With HSE06, we obtain for interstitial boron diffusion in rhombohedral YOF (q = +3) (remark: In r2SCAN a form with the displaced host atom further from the guest, or the host further rearranged, lies up to 0.2 eV below the lowest compact form; In r2SCAN the search met a form with two or more host atoms on other elements' sites, 1.2 eV under the path's top; this method missed its lab check) an activation energy for migration in the (0 0 1) plane of 0.99 eV. Calculations on interstitial platinum diffusion in ordered zinc-blende SiGe (q = 0) with HSE06 yield a migration energy Em for 3D transport of 0.53 eV. Calculations on N migration by the interstitial mechanism in SrTiO3 (tetragonal, charge -1) with r²SCAN (remark: this method missed its lab check) yield a migration energy Em for 3D transport of 1.26 eV. With r2SCAN on a learned potential's paths, we obtain for Vac_O migration in calciotantite (Ta4CaO11) (ion charge: -2, path: the easiest) a migration energy ΔEm of 0.15 eV. With HSE06, we obtain for interstitial indium diffusion in zinc-blende ZnTe (q = +3) (remark: In r2SCAN a form with the displaced host atom further from the guest, or the host further rearranged, lies up to 0.9 eV below the lowest compact form) a migration barrier for 3D percolation of 0.64 eV. With r2SCAN on a learned potential's paths, we obtain for Vac_Cu migration in tetragonal Sn2ZnCdCu4S8 (P-42m) (ion charge: 1, path: the easiest) a migration energy ΔEm of 1.09 eV. With r²SCAN, we obtain for interstitial tin diffusion in wurtzite AlN (q = 0) (remark: r2SCAN's barrier changed by +0.33 eV from the smaller supercell to the larger, so it may not be converged in the cell's size) a (0 0 1) in-plane migration barrier of 1.25 eV and a 3D migration energy Em (upper bound) of 1.66 eV. Calculations on Cu migration by the interstitial mechanism in GaP (F-43m) (zinc-blende, charge +1) with r²SCAN yield a migration barrier for 3D percolation of 0.48 eV.